Calculations on Ti3Pd2PtIn3 (P-62m, No. 189) (+3.6% [0001] uniaxial strain) with HISS yield a net magnetization of 0.41 μ_B/atom.

Calculations on InGaAl4Sb2As4 (C2/m) with PET-OMat-S (machine-learned potential) yield a VRH shear modulus G of 24.73 GPa, a modulus of elasticity (Hill average) of 65.13 GPa, a VRH Poisson's ratio of 0.317, a longitudinal sound velocity vl (polycrystalline) of 4.162 km/s, a polycrystalline shear wave velocity of 2.154 km/s and a Debye temperature (elastic) of 257.4 K.

Calculations on ordered Cd0.75Zn0.25S (R-3m, No. 166) with HSE06 yield a computed direct band gap of 1.144 eV and a 50th-percentile optical transition energy of 5.623 eV.

With r2SCAN, we obtain for Mg2HfGeO6 (R3, No. 146) (+1.2% [0001] uniaxial strain) a cell volume per atom of 10.5 Å³/atom.